Computed values

crystal  system  method  remark  bond dissociation energy at 0 K [eV]
gas-phase dissociation CuH(acac) → CuH + acac  acac: acetylacetonato  B2GP-PLYP-D3(BJ)//ωB97X-D3(BJ)  not checked against measurements  2.12
gas-phase bond fission of GeFCl3 yielding GeFCl2 + Cl  -  CCSD(T)//ωB97X-D3(BJ)  not checked against measurements  3.92
gas-phase bond fission of SiCl3I yielding SiCl2I + Cl  -  B2GP-PLYP-D3(BJ)//ωB97X-D3(BJ)  not checked against measurements  4.46
gas-phase bond fission of CoOF yielding CoF + O  -  r²SCAN-D4//ωB97X-D3(BJ)  not checked against measurements; a ground state's spin is unsure  5.01
gas-phase bond fission of SeOCl yielding SeCl + O  -  CCSD(T)//ωB97X-D3(BJ)  not checked against measurements  3.92
removal of CF3 from gaseous CF3CH2CHF2 to leave CHF2CH2  parent molecule: 1,1,1,3,3-pentafluoropropane  PBE0-D3(BJ)//ωB97X-D3(BJ)  not checked against measurements  4.06
the gas-phase dissociation Nb(O)Me2 → Nb(O)Me + CH3  -  r²SCAN-D4//ωB97X-D3(BJ)  not checked against measurements  2.85
gas-phase dissociation Mo(SiMe3)F5 → MoF5 + SiMe3  -  PBE0-D3(BJ)//ωB97X-D3(BJ)  not checked against measurements; the neutral has a lower form  1.40